At the strained cells' stresses (r2SCAN) level, the aluminum antimonide AlSb (space group F-43m) shows an input longitudinal modulus for the AMSET calculation of 99 GPa.
According to strained cells' stresses (r2SCAN+rVV10), AgZn2GaSe2S2 (space group Cm) has an input longitudinal modulus for the AMSET calculation of 98 GPa.
At the strained cells' stresses (r2SCAN) level, wurtzite-stannite Cu2ZnSnS4 (temperature: 600, bands: hse06, carriers: holes, doping: 19) shows an input longitudinal modulus for the AMSET calculation of 119 GPa.
According to strained cells' stresses (r2SCAN+rVV10), Cs3NaS2 (space group P21/m) (temperature: 600, bands: hse06, carriers: electrons, doping: 19) has an input longitudinal modulus for the AMSET calculation of 35 GPa.
At the strained cells' stresses (r2SCAN) level, Ga2GeS (space group I-42d) (temperature: 900, bands: hse06, carriers: electrons, doping: 19) shows an input longitudinal modulus for the AMSET calculation of 116 GPa.
At the strained cells' stresses (r2SCAN+rVV10) level, Cu2SnBr6 (space group R-3) shows an input longitudinal modulus for the AMSET calculation of 35 GPa.
According to strained cells' stresses (r2SCAN+rVV10), BaAgP (space group P63/mmc) has an input longitudinal modulus for the AMSET calculation of 109 GPa.
According to strained cells' stresses (r2SCAN), the actinium arsenide AcAs (space group Fm-3m) (temperature: 300, bands: hse06, carriers: holes, doping: 19) has an input longitudinal modulus for the AMSET calculation of 118 GPa.